Simulation summary

## hexagonal La2O3 (P-3m1), Ge on La's site next to interstitial O, charge 0, spin 1/2, about C1 symmetry, nucleus: La with 7 O at 2.37 to 2.67 Å, 2.63 Å from the atom with the most spin
r²SCAN on HSE06 geometries results
remark: this charge is never the stable one; the isotropic part lacks core polarization
A_iso(¹³⁹La): -11.2 MHz
anisotropic ¹³⁹La hyperfine coupling constant b (A∥ = a + 2b): 1.18 MHz